Simulation summary

| Compound | Space group | Case | Theory | Remark | Result |
|---|---|---|---|---|---|
| rhombohedral B1 C4 P1 Si4 | R3m | - | r2SCAN+rVV10 | - | shear elastic modulus 191 GPa; modulus of elasticity in tension 441 GPa |
| orthorhombic Mg1 S8 Sr1 Tm5(001) surface | Immm | - | DFT-r2SCAN | - | surface energy γ 0.61 J/m² |
| tetragonal Mg1 S5 Zn4 | I4̄ | - | DFT-r2SCAN | - | bulk modulus K 74 GPa |
| Ca4LaBi3O | P4/mmm | (111) surface | DFT-r2SCAN | - | surface energy γ 0.74 J/m² |
| cubic Ba2 O6 Os1 | Fm3̄m | - | DFT-r2SCAN | - | atomic volume 15.4 Å³/atom |
| PrIr2Si2 | P4/nmm | - | DFT-r2SCAN | 4f moments left out | net spin moment 0.00 μ_B/atom |
| orthorhombic Cu5 Rb3 Se5 | Imm2 | - | r2SCAN+rVV10 | - | bulk modulus K 28 GPa |
| monoclinic O6 Po1 Ti2(101̄) surface | C2/m | - | DFT-r2SCAN | - | surface energy γ 0.67 J/m² |
| K5V10O27F | Pm | - | DFT-r2SCAN | - | bulk modulus K 37 GPa |
| monoclinic Au2 Cd1 Cs2 P2 | C2/m | - | r2SCANh | - | static dielectric constant 7.6 |
| orthorhombic Bi2 Cs1 Li1 Mg3 Se1 | Aem2 | - | r2SCAN+rVV10 | - | theoretical density 4.81 g/cm3; energy relative to the most stable decomposition products 37 meV/atom; cohesion energy 2.74 eV atom⁻¹ |
| KCaMoReO8 | P2/c | - | DFT-r2SCAN | - | formation energy per atom -2.38 eV atom⁻¹ |
| VP2 | C2/m | - | DFT-r2SCAN | - | net spin moment 0.00 μ_B/atom |
| rhombohedral Au1 In1 O2 | R3̄m | temperature: 300, carriers: electrons, doping: 19 | DFT-r2SCAN | - | AMSET electron mobility along the second-best axis at 300 K 168 cm²/(V s); relative contribution of polar optical phonons to electron scattering in the pure crystal at 300 K 86 %; electron POP scattering rate at 300 K (undoped crystal) 20.2 per ps; electron mobility at n = 10¹⁹ cm⁻³ and 300 K (AMSET) 84 cm²/(V s); σ (AMSET, ne = 10¹⁹ cm⁻³, T = 300 K) 134 S/cm; peak n-type thermoelectric power factor S²σ at 300 K along the most favorable axis, from AMSET 6.2 μW/(cm K²) |
| cubic B12 Pa1 | Fm3̄m | - | DFT-r2SCAN | - | shear elastic modulus 232 GPa; modulus of elasticity in tension 530 GPa |
| KNaTlBi | P4/nmm | - | DFT-r2SCAN | - | atomic volume 32.5 Å³/atom |
| ReB2-type RuB₂ | - | - | DFT-r2SCAN | - | formation energy per atom -0.30 eV atom⁻¹ |
| trigonal Ba1 Pr2 Se3 | P3̄m1 | - | anisotropic Eliashberg theory in r2SCAN | - | anisotropic Eliashberg Tc (r2SCAN) 0.5 K |
| hexagonal Al1 O3 Sc1 | P6₃/mmc | - | DFT-r2SCAN | - | calculated smallest direct gap 5.13 eV |
| orthorhombic Ac1 S1 Se1(201) surface | Pnma | - | DFT-r2SCAN | - | ionization potential (IP) 3.94 eV |
| Mg2Zr6N7H | Fm-3m | - | DFT-r2SCAN | - | theoretical density 6.17 g/cm3; energy relative to the most stable decomposition products 64 meV/atom; cohesion energy 6.19 eV atom⁻¹; DOS at EF 0.26 per eV per atom |
| monoclinic Al2 Mg1 P4 Si1 | Cm | - | r2SCAN, of the electrons alone, at long wavelengths | - | Δn 0.047; index of refraction (n) 2.749 |
| hexagonal Hf2 O3 Zr1 | P6̄2m | temperature: 300 | DFT-HSE06 | - | lattice thermal conductivity along the c axis at 300 K (BTE, HSE06) 31.01 W/(m K) |
| monoclinic Ca1 Nb4 O8 | Cm | - | DFT-r2SCAN | - | theoretical density 5.60 g/cm3; energy relative to the most stable decomposition products -8 meV/atom; cohesion energy 6.76 eV atom⁻¹; DOS at EF 0.23 per eV per atom |
| cubic Mn1 Ni3 O4 | Pm3̄m | - | r2SCAN+U | - | theoretical density 6.37 g/cm3; energy relative to the most stable decomposition products 41 meV/atom |
| rhombohedral Ge1 Sc2 Se4 | R3̄m | - | DFT-r2SCAN | - | atomic volume 24.4 Å³/atom |
| RuBeSi | Fdd2 | - | HSE06 with spin-orbit coupling where it matters, at 300 K | - | m*_DOS,e (HSE06) 3.03 m0 |
| tetragonal K16 Na2 Ni9 O18 | I4/mmm | - | r2SCAN+U | - | theoretical density 2.88 g/cm3; energy relative to the most stable decomposition products 18 meV/atom |
| Sn4Te3 | R-3m | - | rev-vdW-DF2 | - | formation energy per atom -0.16 eV atom⁻¹ |
| rhombohedral Al2 As2 Mg1 | R3̄m | - | DFT-r2SCAN | - | net spin moment 0.00 μ_B/atom |
| rhombohedral N7 Sc6 Zr1 | R3̄ | - | DFT-r2SCAN | - | net spin moment 0.00 μ_B/atom |
| monoclinic Cu1 Li1 O2 | C2/m | temperature: 300 | Boltzmann equation in r2SCAN+U | - | orientation-averaged phonon thermal conductivity at T = 300 K from r²SCAN+U Boltzmann transport calculations 15.47 W/(m K); lattice thermal conductivity along the least conductive direction at 300 K (r2SCAN+U) 5.79 W/(m K); maximum-to-minimum directional phonon thermal conductivity ratio at 300 K from r²SCAN+U 5.7; mean relative phonon linewidth at 300 K (r2SCAN+U) 3.6 %; proportion of κ_lat due to intermode phonon tunnelling at 300 K (Boltzmann transport, r²SCAN+U) 2.04 % |